{"formula": "corundum-type Mg4Ta2O9", "sg": "P-3c1", "xc": "r²SCAN", "atomization energy per atom with SOC [eV/atom]": 6.26}
{"formula": "Ta2S3", "sg": "#182", "xc": "r²SCAN", "atomization energy per atom with SOC [eV/atom]": 5.97}